crystal, method, remark, penetration barrier through the sheet from the landing site [eV]
lone N atom on free-standing monolayer h-BN with one B vacancy whose 3 bordering atoms are exchanged for O, RPBE-D3(0) on r2SCAN+rVV10 geometries, "r2SCAN+rVV10 missed the one such barrier measured; a trap on the path costs more to leave; the highest hop lies on one face, not in the crossing; the atom probably desorbs more easily than it passes; the top is a crossing of two spin states, not a saddle; changing places with one of the sheet's atoms may be far easier; partly strain, at r2SCAN+rVV10's lattice constant", 0.72